CaGa2As2 (R-3m) by HSEsol -> mean atomic volume 22 Å³/atom